DFT-r2SCAN run on monoclinic Zn2Cu6Pt (No. 12) finished: interband contribution to ε_2 at 3 eV = 7.3, interband contribution to ε_2 at 5 eV = 6.5
DFT-r2SCAN run on Ti2Fe2Rh2InGa (P-4m2) finished: interband contribution to ε_2 at 0.5 eV = 58, interband contribution to ε_2 at 0.75 eV = 42, interband contribution to ε_2 at 1 eV = 36, interband contribution to ε_2 at 1.25 eV = 30, interband contribution to ε_2 at 1.5 eV = 23, interband contribution to ε_2 at 2 eV = 18
DFT-r2SCAN run on TiZnSn (Amm2) finished: interband contribution to ε_2 at 3 eV = 15, interband contribution to ε_2 at 5 eV = 15
DFT-r2SCAN run on tetragonal Al3Zn4MgY2 (No. 115) finished: interband contribution to ε_2 at 3 eV = 17, interband contribution to ε_2 at 5 eV = 6.5